| formula | symmetry | case | functional | remark | result |
|---|---|---|---|---|---|
| rhombohedral Hf<sub>2</sub>S<sub>3</sub> | No. 166 | - | LDA | - | electronic density of states near the Fermi level (within about 0.2 eV) 0.267 states/eV per atom |
| orthorhombic MnCo<sub>2</sub>Sn<sub>3</sub> | No. 65 | - | HSEsol | doubtful: it relaxed to a cell whose proportions differ from the given one's by over 8% | electronic density of states near the Fermi level (within about 0.2 eV) 0.271 states/eV per atom; spin polarization P close to the Fermi level 13.44 %; maximum spin magnetic moment on a single atom 3.955 μB |
| orthorhombic MoCo<sub>2</sub> | No. 71 | +3% biaxial strain in (001), no Poisson relaxation | r2SCAN+rVV10 | - | electronic density of states near the Fermi level (within about 0.2 eV) 0.741 states/eV per atom; Fermi-surface average of v<sub>F</sub> 3.621 10⁵ m/s; spin polarization P close to the Fermi level -29.97 %; maximum spin magnetic moment on a single atom 1.540 μB |
| trigonal SrLaAg<sub>2</sub>Sn<sub>2</sub> | No. 164 | lattice fixed to that of SrLaAg<sub>2</sub>Ge<sub>2</sub> | r2SCAN | - | electronic density of states near the Fermi level (within about 0.2 eV) 0.502 states/eV per atom; unscreened plasma energy averaged over polarisation directions 3.142 eV; bare in-plane plasma frequency ω<sub>p</sub>,ab 3.713 eV; free-carrier plasma energy in the c direction 1.424 eV; product of resistivity and electron mean free path, averaged over directions 25.25 10⁻¹⁶ Ω m²; in-plane ρλ product 18.15 10⁻¹⁶ Ω m² |
| rhombohedral LaScSe<sub>2</sub> | No. 160 | lattice fixed to that of YScSe<sub>2</sub> | mBEEF | - | electronic density of states near the Fermi level (within about 0.2 eV) 0.335 states/eV per atom; Fermi-surface average of v<sub>F</sub> 3.444 10⁵ m/s |
| tetragonal TaAu<sub>2</sub> | No. 139 | lattice fixed to that of HfAu<sub>2</sub> | LDA | - | electronic density of states near the Fermi level (within about 0.2 eV) 0.821 states/eV per atom; Fermi-surface average of v<sub>F</sub> 3.613 10⁵ m/s |
| trigonal RhAuSn<sub>2</sub> | No. 164 | lattice fixed to that of NiAuSn<sub>2</sub> | AM05 | - | electronic density of states near the Fermi level (within about 0.2 eV) 0.399 states/eV per atom; Fermi-surface average of v<sub>F</sub> 8.936 10⁵ m/s |
| trigonal HfV<sub>2</sub>SSe<sub>5</sub> | No. 156 | - | PBEsol+SOC | - | electronic density of states near the Fermi level (within about 0.2 eV) 0.435 states/eV per atom; maximum spin magnetic moment on a single atom 1.136 μB; maximum absolute m<sub>orb</sub> over all atomic sites 0.011 μB |
| Pt3TeSe5 | R3 | - | rev-vdW-DF2 | - | electronic density of states near the Fermi level (within about 0.2 eV) 0.267 states/eV per atom |
| CrSeTe | P3m1 | - | LDA | - | electronic density of states near the Fermi level (within about 0.2 eV) 0.597 states/eV per atom; Fermi-surface average of v<sub>F</sub> 3.876 10⁵ m/s; spin polarization P close to the Fermi level 57.24 %; maximum spin magnetic moment on a single atom 2.454 μB |
| BaLaZn2Ga2 | P-3m1 | - | HSE06 | - | electronic density of states near the Fermi level (within about 0.2 eV) 0.312 states/eV per atom; Hill-averaged shear modulus G<sub>H</sub> 29.84 GPa; Hill-averaged Young's modulus 73.16 GPa; elastic modulus C<sub>11</sub> 111.5 GPa; elastic modulus C<sub>12</sub> 14.36 GPa; elastic modulus C<sub>13</sub> 23.20 GPa |
| rhombohedral LaNiCuGa | No. 160 | - | PBEsol | - | electronic density of states near the Fermi level (within about 0.2 eV) 0.695 states/eV per atom; Fermi-surface average of v<sub>F</sub> 4.026 10⁵ m/s |
| hexagonal YAu<sub>2</sub>Ga<sub>3</sub> | No. 191 | - | MS0 | - | electronic density of states near the Fermi level (within about 0.2 eV) 0.290 states/eV per atom |
| HfTiCu | I4mm | +3% uniaxial strain along [100], other dimensions held | PBEsol | - | electronic density of states near the Fermi level (within about 0.2 eV) 0.619 states/eV per atom; Fermi-surface average of v<sub>F</sub> 3.226 10⁵ m/s; elastic strain energy 9.008 meV/atom; uniaxial tensile stress (negative in compression) 5.735 GPa |
| WRuN | C2/m | - | LDA | - | electronic density of states near the Fermi level (within about 0.2 eV) 0.573 states/eV per atom |
| rhombohedral RhPt | No. 166 | - | PBEsol | - | electronic density of states near the Fermi level (within about 0.2 eV) 1.661 states/eV per atom; Fermi-surface average of v<sub>F</sub> 4.324 10⁵ m/s; unscreened plasma energy averaged over polarisation directions 8.792 eV; bare in-plane plasma frequency ω<sub>p</sub>,ab 8.595 eV; free-carrier plasma energy in the c direction 9.172 eV; product of resistivity and electron mean free path, averaged over directions 3.459 10⁻¹⁶ Ω m² |
| orthorhombic YNi<sub>4</sub>Sn | No. 65 | - | rSCAN | - | electronic density of states near the Fermi level (within about 0.2 eV) 0.743 states/eV per atom |
| tetragonal CaZn<sub>4</sub>Si<sub>3</sub> | No. 123 | - | optB88-vdW | - | electronic density of states near the Fermi level (within about 0.2 eV) 0.215 states/eV per atom |
| orthorhombic Cu<sub>2</sub>GeTe<sub>3</sub> | No. 44 | -2% biaxial strain parallel to (010) | r2SCAN+SOC | - | electronic density of states near the Fermi level (within about 0.2 eV) 0.130 states/eV per atom; elastic strain energy 7.183 meV/atom; average in-plane normal stress (+ tensile, − compressive) -2.183 GPa |
| tetragonal V<sub>2</sub>Nb<sub>2</sub>CN<sub>3</sub> | No. 99 | - | HSE06 | - | electronic density of states near the Fermi level (within about 0.2 eV) 0.534 states/eV per atom |
| trigonal CdSn<sub>2</sub>Se<sub>2</sub>Te | No. 156 | -1.5% biaxial strain parallel to (0001) | HSE06 | - | electronic density of states near the Fermi level (within about 0.2 eV) 0.021 states/eV per atom; elastic strain energy 3.123 meV/atom; average in-plane normal stress (+ tensile, − compressive) -1.241 GPa |
| tetragonal PtCu | No. 129 | - | HSE06 | - | electronic density of states near the Fermi level (within about 0.2 eV) 0.376 states/eV per atom; Fermi-surface average of v<sub>F</sub> 8.431 10⁵ m/s |
| tetragonal TiTaCu | No. 129 | - | optPBE-vdW | - | electronic density of states near the Fermi level (within about 0.2 eV) 0.968 states/eV per atom |
| trigonal Fe<sub>7</sub>Al<sub>2</sub> | No. 164 | at 3 gigapascals | PBEsol+SOC | - | electronic density of states near the Fermi level (within about 0.2 eV) 0.825 states/eV per atom; maximum spin magnetic moment on a single atom 2.354 μB; maximum absolute m<sub>orb</sub> over all atomic sites 0.070 μB |
| orthorhombic SrCuO<sub>2</sub> | No. 63 | -1% biaxial strain parallel to (010) | WC | doubtful: a missing or small moment may come from starting with too little spin, or none | electronic density of states near the Fermi level (within about 0.2 eV) 0.173 states/eV per atom |
| tetragonal Ti<sub>2</sub>PtIn | No. 123 | - | PBEsol | - | electronic density of states near the Fermi level (within about 0.2 eV) 1.113 states/eV per atom; Fermi-surface average of v<sub>F</sub> 3.421 10⁵ m/s; Hill-averaged shear modulus G<sub>H</sub> 50.95 GPa; Hill-averaged Young's modulus 137.8 GPa; elastic modulus C<sub>11</sub> 189.4 GPa; elastic modulus C<sub>12</sub> 140.1 GPa |
| tetragonal BaCuIn<sub>5</sub> | No. 123 | - | r2SCAN | - | electronic density of states near the Fermi level (within about 0.2 eV) 0.484 states/eV per atom |
| rhombohedral Pt<sub>3</sub>Pd<sub>5</sub> | No. 166 | lattice fixed to that of Pt<sub>3</sub>Ag<sub>5</sub> | HSE06 | doubtful | electronic density of states near the Fermi level (within about 0.2 eV) 1.568 states/eV per atom |
| tetragonal TaIr<sub>2</sub>Cu | No. 123 | - | PBEsol | - | electronic density of states near the Fermi level (within about 0.2 eV) 0.191 states/eV per atom; Fermi-surface average of v<sub>F</sub> 5.578 10⁵ m/s; Hill-averaged shear modulus G<sub>H</sub> 130.7 GPa; Hill-averaged Young's modulus 341.2 GPa; elastic modulus C<sub>11</sub> 417.0 GPa; elastic modulus C<sub>12</sub> 206.7 GPa |
| cubic RuCuAl<sub>2</sub> | No. 225 | - | HSE06 | - | electronic density of states near the Fermi level (within about 0.2 eV) 0.300 states/eV per atom; Fermi-surface average of v<sub>F</sub> 9.312 10⁵ m/s |
| tetragonal ordered Hf<sub>1.5</sub>Zr<sub>0.5</sub>Rh | No. 123 | lattice fixed to that of Hf<sub>3</sub>TaRh<sub>2</sub> | r2SCAN | - | electronic density of states near the Fermi level (within about 0.2 eV) 0.716 states/eV per atom; unscreened plasma energy averaged over polarisation directions 4.336 eV; bare in-plane plasma frequency ω<sub>p</sub>,ab 4.877 eV; free-carrier plasma energy in the c direction 2.973 eV; product of resistivity and electron mean free path, averaged over directions 12.18 10⁻¹⁶ Ω m²; in-plane ρλ product 9.704 10⁻¹⁶ Ω m² |
| rhombohedral ordered In<sub>2</sub>S<sub>0.5</sub>Se<sub>1.5</sub>Te | No. 160 | lattice fixed to that of Sb<sub>4</sub>SSe<sub>3</sub>Te<sub>2</sub> | EV93 | - | electronic density of states near the Fermi level (within about 0.2 eV) 0.147 states/eV per atom |